Calculated properties

compound & space group & functional & mean distance from Cu to its 5 nearest neighbours [Å] & mean distance from Pt to its 5 nearest neighbours [Å] \\
\hline
La2Au2Cu3Pt & Cm & r2SCAN & 2.637 & 2.784 \\